Computed values

Task: estimate the DD-r²SCANH with spin-orbit coupling result for Ba2NI (P-3m1).
Answer: computed band gap 2.7 eV

Task: estimate the the Wannier-Mott model (on r²SCAN's masses and permittivity) result for Li4CdSb2 (#160).
Answer: exciton radius in the hydrogenic Wannier-Mott model 78.2 angstrom and excitonic binding energy E_B from the Mott–Wannier model 0.008 eV